First-principles data

1. CsBeP in P4/nmm: r2SCAN+rVV10 reflectivity (450 nm) 19 %, reflectivity (550 nm) 19 %, reflectivity (633 nm) 15 %, reflectivity (650 nm) 15 %